F-decorated V_O near the interface between amorphous Al2O3 and monolayer MoS2, 1.5 Å into the amorphous Al2O3 from interface 1 by r2SCAN+rVV10 (remark: one site in one model; includes a wider rearrangement of the stack; a lower structure may be missing; not checked against measurements) → binding energy (positive if bound) relative to interstitial F 5.2 Å into the amorphous Al2O3 (Fermi level at the VBM of monolayer MoS2) 0.96 eV, binding energy (positive if bound) relative to interstitial F 5.2 Å into the amorphous Al2O3 (Fermi level at mid-gap of monolayer MoS2) 0.96 eV, binding energy (positive if bound) relative to interstitial F 5.2 Å into the amorphous Al2O3 (Fermi level at the CBM of monolayer MoS2) 0.96 eV